compound & space group & theory & result \\
\hline
Pd₅Si & C2/m & r2SCAN & elastic tensor component C44 68.6 GPa; elastic tensor component C55 44.4 GPa; elastic tensor component C66 32.2 GPa; elastic tensor component C15 28.1 GPa; elastic tensor component C25 3.0 GPa; elastic tensor component C35 -33.7 GPa \\
NO₅Sc₆ & C2/m & r2SCAN & elastic tensor component C46 26.2 GPa \\
CuP₂S₆V & P1 & r2SCAN+rVV10 & elastic tensor component C11 124 GPa; elastic tensor component C12 37.5 GPa; elastic tensor component C13 9.7 GPa; elastic tensor component C22 124 GPa; elastic tensor component C23 10.2 GPa; elastic tensor component C33 35.7 GPa \\
As₃Ni₅Sr & Cmcm & r2SCAN & elastic tensor component C44 41.2 GPa; elastic tensor component C55 69.4 GPa; elastic tensor component C66 48.7 GPa \\
AuCo₂Sc₅ & I4/mcm & r2SCAN & elastic tensor component C11 105 GPa; elastic tensor component C12 97.8 GPa; elastic tensor component C13 75.7 GPa; elastic tensor component C33 82.3 GPa; elastic tensor component C44 23.3 GPa; elastic tensor component C66 28.3 GPa \\
C₁₀H₈CdClN₃S & P1̄ & r2SCAN+rVV10 & elastic tensor component C24 5.5 GPa; elastic tensor component C25 2.3 GPa; elastic tensor component C26 2.7 GPa; elastic tensor component C34 -0.3 GPa; elastic tensor component C35 -0.1 GPa; elastic tensor component C36 0.4 GPa \\
I₅KSn₂ & I4/mcm & r2SCAN+rVV10 & elastic tensor component C11 24.4 GPa; elastic tensor component C12 12.4 GPa; elastic tensor component C13 7.7 GPa; elastic tensor component C33 22.9 GPa; elastic tensor component C44 8.2 GPa; elastic tensor component C66 15.3 GPa \\
As₂SSc₆Se₃ & C2/m & r2SCAN & elastic tensor component C11 195 GPa; elastic tensor component C12 34.0 GPa; elastic tensor component C13 38.8 GPa; elastic tensor component C22 164 GPa; elastic tensor component C23 74.1 GPa; elastic tensor component C33 157 GPa \\
Mg₅Zn₆ & Cmmm & r2SCAN & elastic tensor component C44 21.4 GPa; elastic tensor component C55 30.5 GPa; elastic tensor component C66 55.9 GPa \\
BaMnO₆Rh & P312 & r2SCAN & elastic tensor component C11 200 GPa; elastic tensor component C12 101 GPa; elastic tensor component C13 61.1 GPa; elastic tensor component C33 119 GPa; elastic tensor component C44 35.3 GPa; elastic tensor component C15 -16.1 GPa \\
InAl3As4 & P-43m & r2SCAN & elastic tensor component C11 107 GPa; elastic tensor component C12 53.0 GPa; elastic tensor component C44 51.8 GPa \\
C2H6N4S & P-1 & r2SCAN+rVV10 & elastic tensor component C24 -1.3 GPa; elastic tensor component C25 -1.4 GPa; elastic tensor component C26 -4.1 GPa; elastic tensor component C34 -2.8 GPa; elastic tensor component C35 -2.2 GPa; elastic tensor component C36 -0.7 GPa \\
SrPd3Si & P4/nmm & r2SCAN & elastic tensor component C11 152 GPa; elastic tensor component C12 60.0 GPa; elastic tensor component C13 95.4 GPa; elastic tensor component C33 168 GPa; elastic tensor component C44 46.8 GPa; elastic tensor component C66 47.9 GPa \\
Cs₃F₇Ge & P4/mbm & r2SCAN & elastic tensor component C11 30.9 GPa; elastic tensor component C12 23.2 GPa; elastic tensor component C13 20.8 GPa; elastic tensor component C33 50.5 GPa; elastic tensor component C44 16.5 GPa; elastic tensor component C66 14.9 GPa \\
Al₅Ni₂ & C2/c & r2SCAN & elastic tensor component C44 82.2 GPa; elastic tensor component C55 77.9 GPa; elastic tensor component C66 39.8 GPa; elastic tensor component C15 13.7 GPa; elastic tensor component C25 1.1 GPa; elastic tensor component C35 19.1 GPa \\
B₆Ba₂O₁₂Zn & P1̄ & r2SCAN & elastic tensor component C45 -1.1 GPa; elastic tensor component C46 1.8 GPa; elastic tensor component C56 2.9 GPa \\
S₄Zr₃ & Cmmm & r2SCAN & elastic tensor component C11 153 GPa; elastic tensor component C12 36.8 GPa; elastic tensor component C13 107 GPa; elastic tensor component C22 269 GPa; elastic tensor component C23 23.2 GPa; elastic tensor component C33 170 GPa \\
RhSc₈Zn₂ & C2/m & r2SCAN & elastic tensor component C11 113 GPa; elastic tensor component C12 50.7 GPa; elastic tensor component C13 58.6 GPa; elastic tensor component C22 111 GPa; elastic tensor component C23 51.0 GPa; elastic tensor component C33 114 GPa \\
HfMnMo & Imma & r2SCAN & elastic tensor component C11 327 GPa; elastic tensor component C12 101 GPa; elastic tensor component C13 124 GPa; elastic tensor component C22 279 GPa; elastic tensor component C23 93.4 GPa; elastic tensor component C33 246 GPa \\
Al₅RhZr & P4/mmm & r2SCAN & elastic tensor component C11 241 GPa; elastic tensor component C12 46.9 GPa; elastic tensor component C13 70.7 GPa; elastic tensor component C33 250 GPa; elastic tensor component C44 76.6 GPa; elastic tensor component C66 63.2 GPa \\
C16H28Co2N2O22P4 & P-1 & r2SCAN+rVV10 & elastic tensor component C11 54.7 GPa; elastic tensor component C12 25.8 GPa; elastic tensor component C13 25.8 GPa; elastic tensor component C22 49.5 GPa; elastic tensor component C23 17.3 GPa; elastic tensor component C33 45.5 GPa \\
AlBTa₄ & P4/mcc & r2SCAN & elastic tensor component C11 346 GPa; elastic tensor component C12 168 GPa; elastic tensor component C13 130 GPa; elastic tensor component C33 389 GPa; elastic tensor component C44 163 GPa; elastic tensor component C66 153 GPa \\
IrSb3 & Im-3 & r2SCAN & elastic tensor component C11 220 GPa; elastic tensor component C12 52.7 GPa; elastic tensor component C44 60.5 GPa \\
Lu₂Mo₄O₁₅ & P2₁/c & r2SCAN & elastic tensor component C11 86.1 GPa; elastic tensor component C12 31.8 GPa; elastic tensor component C13 23.4 GPa; elastic tensor component C22 116 GPa; elastic tensor component C23 48.2 GPa; elastic tensor component C33 76.0 GPa \\